DFT results

crystal  system  method  remark  dissociation energy at 0 K [eV]
the gas-phase dissociation Zr(NMe2)2(OH)⁺ → Zr(NMe2)(OH) + NMe2⁺ (rearranged)  -  ωB97M-V//ωB97X-D3(BJ)  not checked against measurements; a ground state's spin is unsure; spin-contaminated  4.18
gas-phase dissociation Co(CO)(NO)(thf)⁻ (in loosely held pieces) → Co(CO)(thf)⁻ (as loosely held pieces) + NO  thf: tetrahydrofuran  ωB97M-V//ωB97X-D3(BJ)  not checked against measurements; the double hybrid and the other functionals disagree; spin-contaminated  2.82
gas-phase dissociation GaMe3(py)⁺ → GaMe2(py) + CH3⁺  py: pyridine  ωB97M-V//ωB97X-D3(BJ)  not checked against measurements  5.40
gas-phase dissociation GaMe3(thf)⁺ → GaMe2(thf) + CH3⁺  thf: tetrahydrofuran  ωB97M-V//ωB97X-D3(BJ)  not checked against measurements  5.53
gas-phase dissociation NbCl5(NMe3)⁻ → NbCl4(NMe3)⁻ + Cl  -  ωB97M-V//ωB97X-D3(BJ)  not checked against measurements; far from the other functionals  3.34
gas-phase dissociation Hf(vinyl)(NMe2)3⁻ → Hf(NMe2)3⁻ + C2H3  -  ωB97M-V//ωB97X-D3(BJ)  not checked against measurements; the ion is at best metastable  3.46
gas-phase dissociation NbF4(OiPr)⁺ → NbF4 + OiPr⁺ (rearranged)  -  ωB97M-V//ωB97X-D3(BJ)  not checked against measurements; the ion is at best metastable  -0.63
gas-phase dissociation Zn(dmp)2⁺ → Zn(dmp) + dmp⁺ (rearranged)  dmp: 3-dimethylaminopropyl  ωB97M-V//ωB97X-D3(BJ)  not checked against measurements  1.77
gas-phase dissociation Sc(tBu)Cl2⁻ → ScCl2 + tBu⁻  -  ωB97M-V//ωB97X-D3(BJ)  not checked against measurements; unsure, as CCSD(T) disagrees  3.94
gas-phase dissociation TiCl3(hfac)⁻ → TiCl3⁻ + hfac  hfac: hexafluoroacetylacetonato  ωB97M-V//ωB97X-D3(BJ)  not checked against measurements; far from the other functionals  4.61
gas-phase dissociation Cu(nacnac)(NCMe)⁻ → Cu(NCMe)⁻ (as loosely held pieces) + nacnac  NCMe: acetonitrile, nacnac: N,N'-dimethyl-2,4-pentanediiminato  ωB97M-V//ωB97X-D3(BJ)  not checked against measurements; the ion may have a lower form; the ion is at best metastable; a dipole-bound anion wouldn't show in this basis  2.63
gas-phase dissociation NbF4(NHtBu)⁺ → NbF3(NHtBu) + F⁺  -  ωB97M-V//ωB97X-D3(BJ)  not checked against measurements; the ion is at best metastable  13.62
gas-phase dissociation MoCl5(hmds)⁺ (rearranged) → MoCl5⁺ + hmds  hmds: bis(trimethylsilyl)amido  ωB97M-V//ωB97X-D3(BJ)  not checked against measurements; the ion is at best metastable  3.26
the gas-phase dissociation InMe(NiPr2)⁺ → InMe + NiPr2⁺ (rearranged)  -  ωB97M-V//ωB97X-D3(BJ)  not checked against measurements  0.11
the gas-phase dissociation W(CO)5(thf)⁻ (in loosely held pieces) → W(CO)5⁻ + THF  thf: tetrahydrofuran  ωB97M-V//ωB97X-D3(BJ)  not checked against measurements  0.26
gas-phase dissociation ScCl2(NEt2)⁺ → ScCl2⁺ + NEt2  -  ωB97M-V//ωB97X-D3(BJ)  not checked against measurements  3.16
gas-phase dissociation Se(NEt2)(OH)⁻ → Se(OH) + NEt2⁻  -  ωB97M-V//ωB97X-D3(BJ)  not checked against measurements  1.77
gas-phase dissociation NbF5(OMe2)⁺ (in loosely held pieces) → NbF5⁺ + Me2O  -  ωB97M-V//ωB97X-D3(BJ)  not checked against measurements  3.83
gas-phase dissociation Mn(OH)(hfac)⁻ → Mn(hfac)⁻ + OH  hfac: hexafluoroacetylacetonato  ωB97M-V//ωB97X-D3(BJ)  not checked against measurements; spin-contaminated  4.51
gas-phase dissociation Co(CO)2(NO)(NMe3)⁺ → Co(CO)2(NMe3)⁺ + NO  -  ωB97M-V//ωB97X-D3(BJ)  not checked against measurements; spin-contaminated  0.78
gas-phase dissociation P(NH2)(NHtBu)2⁺ → P(NHtBu)2 + NH2⁺  -  ωB97M-V//ωB97X-D3(BJ)  not checked against measurements  7.73
gas-phase dissociation GaH(NMe2)⁺ → GaH + NMe2⁺ (rearranged)  -  ωB97M-V//ωB97X-D3(BJ)  not checked against measurements  0.76
gas-phase dissociation Mn(OH)(Me-amd)⁻ → Mn(Me-amd)⁻ + OH  Me-amd: N,N'-dimethylacetamidinato  ωB97M-V//ωB97X-D3(BJ)  not checked against measurements; spin-contaminated  4.14
gas-phase dissociation SbCl2(NMe2)⁺ → SbCl2 + NMe2⁺ (rearranged)  -  ωB97M-V//ωB97X-D3(BJ)  not checked against measurements  0.00
gas-phase dissociation SnF(hmds)⁻ → SnF + hmds⁻  hmds: bis(trimethylsilyl)amido  ωB97M-V//ωB97X-D3(BJ)  not checked against measurements  2.02
gas-phase dissociation SiH(NMe2)3⁺ → SiH(NMe2)2 + NMe2⁺ (rearranged)  -  ωB97M-V//ωB97X-D3(BJ)  not checked against measurements  2.53
the gas-phase dissociation SiCl3(hfac)⁻ → SiCl3 + hfac⁻  hfac: hexafluoroacetylacetonato  ωB97M-V//ωB97X-D3(BJ)  not checked against measurements  3.12
gas-phase dissociation PdCl2(tmeda)⁺ → PdCl(tmeda) + Cl⁺  tmeda: tetramethylethylenediamine  ωB97M-V//ωB97X-D3(BJ)  not checked against measurements  8.10
gas-phase dissociation GaMe2(hmds)⁻ → GaMe(hmds) + CH3⁻  hmds: bis(trimethylsilyl)amido  ωB97M-V//ωB97X-D3(BJ)  not checked against measurements  3.32
gas-phase dissociation PMe2(NiPr2)⁺ → PMe2⁺ + NiPr2  -  ωB97M-V//ωB97X-D3(BJ)  not checked against measurements  3.69
the gas-phase dissociation IrCp(CO)(NCMe)⁻ → IrCp(NCMe)⁻ + CO  NCMe: acetonitrile  ωB97M-V//ωB97X-D3(BJ)  not checked against measurements; far from the other functionals; the ion may have a lower form  1.44
gas-phase dissociation MoCl2(NMe2)⁺ → MoCl2 + NMe2⁺ (rearranged)  -  ωB97M-V//ωB97X-D3(BJ)  not checked against measurements  1.34